Simulation summary

compound  space group  case  functional  remark  result
Ra2LaMoO6  Fm-3m  -0.5% biaxial strain in the (001) plane  DFT (r2SCAN)  without LO-TO splitting  highest zone-center phonon frequency 759 cm-1
hexagonal ZrPtAl  #189  -  DFT (PBEsol)  -  lowest optical phonon at the zone centre (negative if imaginary) 98.66 cm⁻¹
Hf2SnSe5Te  Cm  -  r2SCAN+D3(BJ)  -  formation energy -1.1 eV/atom
L12 Mn3Ge  Pm-3m  -2% biaxial strain in the (001) plane  HSEsol  doubtful; without LO-TO splitting  highest zone-center phonon frequency 240 cm-1
tetragonal GaAl4N2P3  #119  -  rSCAN  doubtful: it includes the strain energy of another functional's geometry  formation energy -0.8 eV/atom
SbNO  P32  -  DFT (PBEsol)  doubtful: two programs disagree under PBEsol  formation energy 0.0 eV/atom
tetragonal Ag2ZnPbS4  #82  -1% (001) biaxial strain  DFT (r2SCAN)  -  volume 24 Å³/atom
trigonal CsKRb2Te2  #164  -  r2SCAN-L  -  hole mass (harmonic mean over directions) 0.609 m_e
AgSnF3  P1  -  DFT (PBEsol)  -  formation energy -1.7 eV/atom
trigonal Hf2SnSSe5  #156  -  DFT-LDA  -  calculated smallest direct gap 0.937 eV
orthorhombic SnHf2SiO8  #65  -  AM05  -  hole mass (harmonic mean over directions) 1.830 m_e
La3PAs2  Immm  -  DFT (PBEsol)  -  density of states within about 0.2 eV of the Fermi level 0.117 states/eV per atom; shear modulus (Hill average) 43.34 GPa; Young's modulus (Hill average) 108.6 GPa; Poisson's ratio (Hill average) 0.253; longitudinal speed of sound in a polycrystal 4.701 km/s; transverse speed of sound in a polycrystal 2.704 km/s
orthorhombic Mg3Te2Se  #71  -  DFT (PBEsol)  -  transverse speed of sound in a polycrystal 2.751 km/s; elastic Debye temperature 314.9 K
monoclinic Sn6S2Se3Te  #12  -  DFT (PBEsol)  -  formation energy -0.4 eV/atom
rhombohedral Mg2Pb3  #166  shear strain of +2.4% between the [0001] and [11-20] directions  DFT (PBEsol)  -  calculated band gap 0.0 eV
hexagonal CdSnS2  #186  -  DFT-LDA  -  formation energy -0.5 eV/atom
tetragonal SrPdGe3  #107  -  hybrid DFT (HSE06)  -  formation energy -0.6 eV/atom
orthorhombic CsLiCdTeSe  #20  -  DFT-LDA  -  mean electron effective mass 0.16 m_e
tetragonal YRuPdSi2  #119  -  DFT (PBEsol)  -  formation energy -1.0 eV/atom
tetragonal Fe2Co2PtNi  #123  -  HLE17  -  density of states within about 0.2 eV of the Fermi level 0.731 states/eV per atom; spin polarisation near the Fermi level -72.16 %; largest spin moment on one atom 2.950 μB
rhombohedral SnB2TiO6  #148  -0.8% (11-20) biaxial strain  r2SCAN+rVV10  -  volume 11 Å³/atom
trigonal Ru3As2  #164  -  hybrid DFT (HSE06)  -  calculated band gap 0.0 eV
tetragonal Al2SiTe  #122  -  DFT (r2SCAN)  -  formation energy -0.2 eV/atom
orthorhombic B5N3PAs  #44  pressurized to 4 GPa  DFT (r2SCAN)  -  lowest optical phonon at the zone centre (negative if imaginary) 181.4 cm⁻¹; mean lattice thermal conductivity at 300 K 88.86 W/(m K); mean lattice thermal conductivity at 300 K with a single isotope of each element 93.68 W/(m K)